clean ruthenium (0001) surface, reaction HfCp(NMe2)3 → C11H22HfN3* + H* (by C-H scission; HfCp(NMe2)3 = (cyclopentadienyl)tris(dimethylamido)hafnium) at a full inhibitor layer of 1,2,4-triazole (bound by triazole → C2H3N3*; 3.8 per nm²), less one molecule per cell,, supercell area of 1.57 nm² by r2SCAN+rVV10 => Bader net atomic charge of the reacting Ru at the saddle point 0.09 e, Bader net atomic charge of the reacting C at the saddle point 0.25 e, Bader net atomic charge of the reacting H at the saddle point -0.09 e